Simulation summary

Task: estimate the r2SCAN meta-GGA result for Li2UO4 (lithium uranate) in I4/mmm, no. 139.
Answer: E_form -2.70 eV atom⁻¹
Measurements on Li2UO4 (Pnma) find a formation enthalpy of -1968.2 kJ/mol (298.15 K).